## m-ZrO2, Ti dopant on a Zr site paired with a Sc dopant on a Zr site, charge -1, atom: Sc with 7 O at 2.06 to 2.31 Å, part of the defect
r2SCAN results
net Bader charge on Sc in the ground state: 2.12 e